oxidative addition reaction CuCl + CH3OH → CuH(CH3O)Cl in the gas phase
functional: ωB97X-D3(BJ)
remark: a species has a lower, rearranged form; a species is a high-lying triplet, not what would really form
Hirshfeld charge on Cu in the product: 0.47 e